Computed values

Task: estimate the PBEsol (partly with r2SCAN force constants) + T-matrix and Boltzmann transport result for Ta on C's site in 4H-SiC (P63mc) (4H polytype, quasi-cubic (k) C site, charge +1, Ta relaxed off the site, no free-carrier scattering, 1e20 defects/cm³, 300 K, relaxation-time approximation) (remark: the same calculation in r2SCAN missed its lab check on dopants that give free carriers; the defect's scattering is probably a little low; from a small supercell, whose images affect the defect strongly).
Answer: ν at 50% cumulative κL 2.3 THz and phonon mean-free-path threshold below which 50% of heat conduction occurs 310 nm